At the HISS level, Ga_Si near the Si3N4/GaN heterointerface on the polar faces (interface 1, GaN (0001) (Ga face)/amorphous Si3N4, d = 1.7 Å into the Si3N4, site bonded to 4 N atoms) (remark: one site in one model; involves a charge at which the stack's own anions bond to each other; the same calculation in HSE06 missed its lab check) shows an effective correlation energy U (charge 0) of 0.66 eV.

At the transition-state theory with Eckart tunneling on PW6B95-D3(BJ)//ωB97X-D3(BJ) level, Ga(CH3)I2 + HI → GaI3 + CH4 (gas-phase protonolysis) (remark: the same calculation in ωB97M-V missed its lab check on rates) shows a log10 of the rate constant in cm³ molecule⁻¹ s⁻¹ (100 °C, high-pressure limit) of -20.8, a log10 of the rate constant in cm³ molecule⁻¹ s⁻¹ (200 °C, high-pressure limit) of -19.4, a log10 of the rate constant in cm³ molecule⁻¹ s⁻¹ (300 °C, high-pressure limit) of -18.5 and a log10 of the rate constant in cm³ molecule⁻¹ s⁻¹ (400 °C, high-pressure limit) of -17.8.